Computed values

r2SCAN+rVV10 predicts that Au1 Nb1 S3 in P2$_{1}$/m has a layer ionisation energy of 5.76 eV, a layer electron affinity of 5.39 eV, a layer thickness between outermost nuclei of 6.09 Å, a layer spacing in the crystal of 8.61 Å and a shortest contact between layers of 3.59 Å.
r2SCAN+rVV10 gives Bi1 Si1 Te3 in P$\bar{3}$1m a layer ionisation energy of 5.52 eV, a layer electron affinity of 3.79 eV, a layer thickness between outermost nuclei of 3.99 Å, a layer strain when freed of -0.2 %, a layer spacing in the crystal of 7.31 Å and a shortest contact between layers of 4.09 Å.